Calculated properties

formula	symmetry	system	method	substitutional energy [eV]
CuAg$_{12}$Au$_3$	P4/mmm	Ni$_{Au}$ (site 1 of 2), 1 in 6	SevenNet-l3i5 (machine-learned potential)	1.01
Ni$_4$Co$_3$Fe$_2$	C2/m	Pd$_{Ni}$ (next to 5 Co, 2 Fe and 5 Ni), 1 in 16	MACE-MPA-0 (machine-learned potential)	0.30